First-principles data

When gaseous IrOCl2 (name: dichlorooxoiridium) is calculated with ωB97M-V//ωB97X-D3(BJ), the proportion of Ir 5d character in the vertically ionised molecular orbital is 54 %, the proportion of O 2p character in the vertically ionised molecular orbital is 35 %, the proportion of Cl 3p character in the vertically ionised molecular orbital is 10 % and the r$_{rms}$ (ionized orbital, vertical ionization) is 1.5 Å.
We ran ωB97M-V//ωB97X-D3(BJ) on gaseous Ir(OH)2 (name: dihydroxoiridium) (remark: a ground state's spin is unsure; spin-contaminated) and found that its proportion of Ir 5d character in the vertically ionised molecular orbital is 54 %, its proportion of Ir 6s character in the vertically ionised molecular orbital is 41 % and its r$_{rms}$ (ionized orbital, vertical ionization) is 1.4 Å.
We ran ωB97M-V//ωB97X-D3(BJ) on gaseous IrCl(NH2) (name: amidochloroiridium) (remark: a ground state's spin is unsure) and found that its proportion of Ir 5d character in the vertically ionised molecular orbital is 53 %, its proportion of Ir 6s character in the vertically ionised molecular orbital is 36 %, its proportion of N 2p character in the vertically ionised molecular orbital is 5 %, its proportion of Cl 3p character in the vertically ionised molecular orbital is 5 % and its r$_{rms}$ (ionized orbital, vertical ionization) is 1.4 Å.